{"compound": "BaAg2SnS4", "space_group": "I222, no. 23", "system": "on the r2SCAN structure", "method": "evGW0", "calculated E_g^dir [eV]": 2.61}
{"compound": "Fe2PtAu", "space_group": "P4/mmm, no. 123", "method": "r2SCAN meta-GGA", "unsigned quadrupole coupling constant (QCC) of Au [MHz]": 11.3, "highest pure quadrupole resonance frequency of gold [MHz]": 5.63}
{"compound": "BaSr3Ag", "space_group": "Pm-3m, no. 221", "method": "r2SCAN meta-GGA", "EFG asymmetry (Sr)": 0.00}
{"compound": "NiPt2Ag", "space_group": "P4/mmm, no. 123", "method": "r2SCAN + spin-orbit coupling", "MAE per unit volume [MJ/m³]": -6.45, "MAE [meV per magnetic atom]": -2.4}
{"compound": "NbAgAu", "space_group": "P4/nmm, no. 129", "method": "r2SCAN meta-GGA", "principal EFG component V_zz at the Au site [×10²¹ V/m²]": -6.39, "EFG asymmetry (Au)": 0.00, "unsigned quadrupole coupling constant (QCC) of Au [MHz]": 84.5, "highest pure quadrupole resonance frequency of gold [MHz]": 42.3}
{"compound": "C4H14F5InN2", "space_group": "Ibam, no. 72", "system": "p-type carriers", "method": "HSE06 + spin-orbit coupling", "remark": "The holes are so heavy that they may hop rather than move in bands, which the calculation assumes", "Seebeck coefficient S at T = 900 K and doping concentration 1e+18 cm⁻³ [μV/K]": 838, "Seebeck coefficient S at T = 900 K and doping concentration 1e+19 cm⁻³ [μV/K]": 639, "Seebeck coefficient S at T = 900 K and doping concentration 1e+20 cm⁻³ [μV/K]": 441, "Seebeck coefficient S at T = 900 K and doping concentration 1e+21 cm⁻³ [μV/K]": 241}
{"compound": "ScFeGe", "space_group": "P-62m", "method": "r2SCAN + spin-orbit coupling", "MAE per unit volume [MJ/m³]": 0.074, "MAE [meV per magnetic atom]": 0.023}
{"compound": "Sc2Au2Zn", "space_group": "P4/mbm, no. 127", "method": "r2SCAN meta-GGA", "unsigned quadrupole coupling constant (QCC) of Au [MHz]": 266, "highest pure quadrupole resonance frequency of gold [MHz]": 138}